According to r²SCAN+rVV10 with HSE06 band edges, a Te_I center in thorium nitride iodide in P4/nmm, No. 129 (in the growth limit that most favours this defect) has a formation energy with Fermi level at valence band top (charge +2) of 0.47 eV, a formation energy with Fermi level at valence band top (charge 0) of 1.06 eV and a formation energy with Fermi level at valence band top (charge -1) of 2.16 eV. According to r2SCAN, the (112) surface of Ti2Pt2AlSb in I-42d (ending in AlSb over Pt, from the bulk band edges) has an electron affinity of 4.08 eV. According to HSE06, a Si_Zr-Sc_Zr pair in monoclinic zirconium oxide in P2_1/c, No. 14 has a binding energy (positive if they attract) (Sc_Zr(-1) + Si_Zr(+1) → Sc_Zr–Si_Zr(0)) of 0.38 eV and a binding energy (positive if they attract) (Sc_Zr(-1) + Si_Zr(0) → Sc_Zr–Si_Zr(-1)) of 0.26 eV. At the r2SCAN level, a (10-12)-oriented surface of HfBiSbO6 in P-31c, No. 163 (terminated by 2 O over O) shows a surface energy of 0.86 J/m². According to DD-RSH-CAM, a V_O center in Ti3Y4GeO14 in R-3m, No. 166 (18h position, fractional coordinates 0.13, 0.87, 0.44) (remark: further charges may be stable) has a transition level above valence band (+2/+1) of 4.18 eV, a transition level below conduction band (+2/+1) of 1.52 eV, a transition level above valence band (+1/0) of 4.62 eV and a transition level below conduction band (+1/0) of 1.08 eV. According to r²SCAN with HSE06 band edges, an As_i center in anti-bixbyite trimagnesium diarsenide (in the growth limit that most favours this defect) (remark: further charges may be stable) has a formation energy with Fermi level in mid gap of 1.83 eV. At the HSE06 level, a (001)-oriented surface of lanthanum tantalum oxynitride in Fmmm, No. 69 (terminated by TaON over LaN, from the bulk band edges) shows an ionization potential of 5.66 eV. At the HSE06 level, a (110)-oriented surface of Ir2ZnS4 in Fd-3m, No. 227 (terminated by S over Ir, from the bulk band edges) shows an ionization potential of 6.49 eV.